Computed values

compound, system, functional, remark, mean cation Bader charge in cation plane 13 [e], mean cation Bader charge in cation plane 14 [e], mean cation Bader charge in cation plane 15 [e], mean cation Bader charge in cation plane 16 [e]
short-circuited Cr(001)/PbTiO3(001)/Cr(001) capacitor with a tetragonal P4mm film, "16 cation planes thick, ending in TiO2 below and PbO above, bcc Cr strained to fit the film, abrupt single-domain model, polarized away from the top interface, planes counted from the interface that the polarization points away from", r²SCAN+rVV10, not checked against measurements, 1.43, 2.27, 1.43, 1.80
short-circuited Ir(001)/PbZr0.5Ti0.5O3(001)/Ir(001) capacitor with a tetragonal P4mm film, "16 cation planes thick, ending in (Zr,Ti)O2 below and PbO above, ordered alloy, fcc Ir strained to fit the film, abrupt single-domain model, polarized away from the top interface, planes counted from the interface that the polarization points away from", r²SCAN+rVV10, not checked against measurements, 1.40, 2.46, 1.40, 2.19